Calculations on cubic W in Im-3m (tensile loading in the [211] direction, uniaxial stress state) with r2SCAN meta-GGA yield a length of the most stretched W–W bond at 12.5% tensile strain of 3.056 Å, a length of the most stretched W–W bond at 15% tensile strain of 3.112 Å, a length of the most stretched W–W bond at 16.2% tensile strain of 3.134 Å, a length of the most stretched W–W bond at 17.5% tensile strain of 3.156 Å, a length of the most stretched W–W bond at 18.8% tensile strain of 3.175 Å and a length of the most stretched W–W bond at 20% tensile strain of 3.181 Å.